crystal & symmetry & system & method & remark & result \\
\hline
C on the Si site at the Pnma NiSi(010)/bilayer graphene coincidence interface & - & 1.13 nm² per solute atom, 4:21 coincidence of surface unit cells, 12.6° in-plane rotation, strain in graphene of 2.4% and 1% & rev-vdW-DF2 & the same calculation in r2SCAN missed its lab check; an idealized interface, with no sites tried inside the graphene; a lower, rearranged form isn't counted & Rice-Wang ΔW$_{sep}$ per solute, solute retained on the cleaved NiSi surface (< 0 embrittling) -0.08 eV \\
alpha-quartz SiO$_{2}$ & - & pair made of N on the O site and Zr on the Si site, charge +2, spin 1/2, about C1 symmetry, nucleus: Si with 3 O at 1.58 to 1.69 Å and 1 N at 1.79 Å, 1.79 Å from the atom with the most spin & r²SCAN on HSE06 geometries & the isotropic part lacks core polarization & ²⁹Si isotropic hyperfine coupling constant 16.3 MHz; silicon-29 dipolar hyperfine coupling constant (A∥ − A$_{iso}$)/2 -1.51 MHz \\
m-HfO$_{2}$ & - & pair made of Si on the Hf site and Zr on the Hf site, charge -1, C1 symmetry, local vibrational mode: the highest of 2, mainly a stretch of O-Si & PBEsol at r²SCAN's lattice & its lab check passed, but had no case like this & harmonic wavenumber 826 cm⁻¹ \\
the reaction HCOOH* → HCO* + OH* on Rh(111) precovered with 1.9 (EtCp) per nm² & - & 1.57 nm² cell & harmonic transition-state theory on RPBE//rev-vdW-DF2 & any barrier to entering the layer is left out & log10 of the reactive sticking coefficient at 300 °C, neglecting site blocking by the layer -9.3 \\
beta-Ga2O3 & C2/m & Be on Ga's site next to Ti on Ga's site, charge 0, on the Ga site with 4 O at 1.84 to 1.87 Å and the Ga site with 6 O at 1.94 to 2.08 Å, atom: O with 1 Ti at 1.81 Å, 1 Be at 1.87 Å and 1 Ga at 2.03 Å, 1.8 Å from the defect & r2SCAN & - & ground-state partial charge on oxygen from Bader analysis -1.24 e; shift in the QTAIM atomic charge of O from its value in the defect-free crystal 0.06 e \\
zircon-type HfSiO$_{4}$ & - & Co on the Hf site, spin state with total moment 6 μB for defect charge +1 and 5 μB for defect charge 0 & DD-r²SCAN & the same atoms are lower as another defect; the spin is unsure; a real capture probably passes through an excited state; from an extrapolated curve; such barriers missed their lab check, and real ones can be far lower & height of the crossing point above the initial-state minimum in the configuration coordinate diagram, hole capture at q = 0 0.01 eV; hole capture barrier from Marcus theory (initial charge state 0) 0.01 eV \\
AlN & - & pair made of Ga on the Al site and a N vacancy, charge 0, spin 1/2, about C1 symmetry, nucleus: Ga with 3 N at 1.97 to 2.00 Å, part of the defect and with the most spin & HSE06 & the sign means little, as η is near 1 & ⁶⁹Ga nuclear quadrupole coupling eQV_zz/h 9.90 MHz; asymmetry parameter of the electric-field-gradient (EFG) tensor 0.93 \\
the gas-phase ligand exchange Ti(CH3)Cl3 + SiH2Cl2 → TiHCl3 + SiHCl2CH3 & - & - & ωB97X-D3(BJ) & - & reaction entropy ΔS$_{r}$ (298 K, 1 bar) 4.6 J/(mol K); zero-point energy correction to the reaction enthalpy 0.5 kJ/mol \\